Ag substituting for one Mo atom 0.7 Å beneath the stepped Mo(321) surface; rev-vdW-DF2 (remark: this method missed its lab check on pure metals); substitution energy (Ag taken from solid Ag, Mo returned to solid Mo) 0.40 eV; segregation energy (from the like site 4.0 Å deep, negative if this site is favored) -1.42 eV
perovskite polymorph of SrTiO3, (001) film at -0.5% biaxial strain, space group I4cm, pseudocubic axes a ≤ b; r²SCAN+rVV10 (remark: this method missed its lab check; functionals disagree on whether it's polar; the cell is polar, so this may be a frozen ferroelectric's response; r2SCAN+rVV10 missed a lab check of how strain shifts anatase's soft mode; omits the quantum motion that keeps real SrTiO3 non-polar); soft-mode frequency along a 44 cm-1; soft-mode frequency along b 44 cm-1; soft-mode frequency along c 95 cm-1; soft-mode share of the ionic permittivity along a 0.22; soft-mode share of the ionic permittivity along b 0.22; soft-mode share of the ionic permittivity along c 0.42
aqueous cleavage of the Zn-O bond of Zn(OH)(H2O)2-OSn(OH)3 (a cluster model of an oxide of In, Ga, Zn or Sn, such as IGZO or ITO) by HF with H3O⁺, 3 further explicit waters, etchant at 1 mol/L, its parts already together, a path on which the metal first binds the new group; PBE0-D3(BJ)/SMD//B3LYP-D4 (remark: this method missed its lab check; the change with temperature is unreliable; the metal has fewer neighbors than in many solids, so may react far more easily than its film; the metal may hold too few waters; ωB97M-V's barriers on metals are below measured ones; forms with a further bridge, which can be much lower, were left out); log10 of the Eyring rate per bond in s⁻¹ (80 °C, 1 mol/L of preassociated etchant) 10.5
SnHf [P213], r2SCAN structure; r²SCAN + SOC + Boltzmann transport with a constant mean free path (remark: the same calculation in r2SCAN missed its lab check; the lattice has imaginary phonons at 295 K in one or more functionals); ordinary weak-field Hall coefficient at 295 K (negative if electron-like) 1.89 ×10⁻¹⁰ m³/C
the aqueous cleavage of the Si-N bond of Si(OH)3-NH2 (a cluster model of silicon nitride) by NH2OH (by its O), 3 further explicit waters, etchant at 1 mol/L, associative path; PBE0-D3(BJ)/SMD//B3LYP-D4 (remark: this method missed its lab check; in ωB97M-V/SMD it lies below a neighboring minimum, so is no barrier from that side); Gibbs energy of the second transition state relative to the separated reactants (H transfer, 25 °C) 14.4 kJ/mol
amorphous SiO2 with 4.1 OH per nm², Al atom (in C3H7AlO; bonded to O, and to 3 O of the surface) of the adsorbed product of the step O-H* + O-AlMe(OiPr)* → (O)2Al(OiPr)* + CH4 (earlier: AlMe2(OiPr) monomer binds at O-H and loses Me as CH4), coverage 0.69 per nm²; r²SCAN on r²SCAN+rVV10 geometries (remark: one small patch, and a learned potential made the glass; the surface is metastable, as it has a lower form; the product may have lower forms); Bader charge of Al (ground state) 2.48 e; Bader charge of Al (with the core hole, counting its charge) 2.95 e; adsorbate's gain of Bader electrons with the core hole (which overstates the charge transfer) 0.37
gas-phase dissociation AlMe2(OAc) → AlMe(OAc) + CH3; CCSD(T)//ωB97X-D3(BJ) (remark: not checked against measurements); bond dissociation energy at 0 K 3.70 eV
Ag at the coincidence interface between Cu(111) and bilayer graphene, one solute atom per 0.66 nm², matched at 12:13 surface cells, rotated by 16.1°, graphene strained by -1.5% and -1.5%; r²SCAN+rVV10 (remark: the same calculation in r2SCAN missed its lab check; an idealized interface, with no sites tried inside the graphene); Rice-Wang change in the work of separation per solute atom (negative if embrittling) (solute on the Cu fracture surface) -0.02 eV; change in the work of separation per area (solute on the Cu fracture surface) 0.00 J/m²
isolated O⁰–W⁰ atom pair, lowest electronic state found, spin-unrestricted; scalar-relativistic MP2 (remark: unlike r2SCAN's); net number of unpaired spins (1.5 Å apart) 2
gas-phase DEA reaction GeH2Br2 + e⁻ → GeHBr2⁻ + H; CCSD(T)//ωB97X-D3(BJ) (remark: not checked against measurements); thermochemical threshold energy at 0 K 0.24 eV
theta-alumina, Ga–vacancy complex (Ga_Al–V_Al), in the lowest form on its migration path; HSE06 (remark: a rival form or path lies close; not checked against measurements); lowest principal value of the elastic dipole (positive if it expands the crystal) (charge -3, Fermi level at the valence band top) -5.6 eV; middle principal value of the elastic dipole (positive if it expands the crystal) (charge -3, Fermi level at the valence band top) 9.3 eV; highest principal value of the elastic dipole (positive if it expands the crystal) (charge -3, Fermi level at the valence band top) 14.5 eV
β-gallium oxide [C2/m], Fe-for-Ga substitution (Fe_Ga), charge 0, spin 5/2, on the Ga site with 6 O at a mean 2.00 Å, about Cs symmetry, nucleus: Fe with 6 O at 1.96 to 2.12 Å, part of the defect and with the most spin; HSE06 (remark: transition-metal guests' couplings missed their lab check; the orbital term is left out, and may be large); principal ⁵⁷Fe hyperfine value (smallest in size) -20.7 MHz; principal ⁵⁷Fe hyperfine value (middle in size) -20.9 MHz; principal ⁵⁷Fe hyperfine value (largest in size) -20.9 MHz; core-polarization part of the isotropic ⁵⁷Fe hyperfine coupling -30.0 MHz